First-principles data

Compound & Space group & Case & Theory & Remark & Result \\
\hline
ordered GaTe0.25S0.75 & P3m1 & -2.25% equibiaxial strain in (0001), other strain components zero & PET-MAD-S 1.6+D3(BJ) (machine-learned potential) & without LO-TO splitting & highest Γ-point phonon frequency 360 cm^-1 \\
Li2O & P42/mnm & Pnnm before geometry optimization & r2SCAN & - & relative energy vs. the Fm-3m polymorph 77.61 meV per atom \\
NaCd2GaSe4 & Pmn21 & - & HSE06 & - & density 4.655 g cm⁻³; mean nearest-neighbor separation 2.527 Å; a-axis lattice constant 8.892 Å; b-axis length 7.277 Å; c 6.984 Å; mean bond length at the Na site for 4-fold coordination 2.844 Å \\
VZrS3Se & Cm & - & MACE-MPA-0 (machine-learned potential) & doubtful: it includes the strain energy of another functional's geometry & formation energy from the elements -1.08 eV atom⁻¹ \\